Compound  Symmetry  Case  Functional  Remark  Highest Γ-point phonon frequency [cm^-1]
WC-type NbN  P-6m2  +1.2% shear strain between [11-20] and [0001]  optB88-vdW  without LO-TO splitting  522